With RPA@r2SCAN, we obtain for TiMnRhPb in F-43m a formation energy of -0.2 eV/atom.

With SevenNet-0 (machine-learned potential), we obtain for Cr2NiAu3Pd2 in Fmmm a formation energy of 0.0 eV/atom.

Calculations on Li2RhSb in F-43m with WC yield a formation energy of -0.6 eV/atom.

With PBEsol+D3(BJ), we obtain for Mg3CdO4 in P3m1 a formation energy of -2.2 eV/atom.

With DFT-PBEsol, we obtain for BeZn3Se4 in P-43m a formation energy of -0.7 eV/atom.

With PET-OMAD-S (machine-learned potential), we obtain for Pb3CdSTe3 in R3m a formation energy of -0.4 eV/atom.

With DFT-PBEsol, we obtain for MgWO4 in Cmcm a formation energy of -2.4 eV/atom. As measured, MgWO4 (P2/c) has a formation enthalpy of -1516 kJ/mol (298 K).

Calculations on Ta2CdCl6 in C2/m with rVV10 yield a formation energy of -1.2 eV/atom.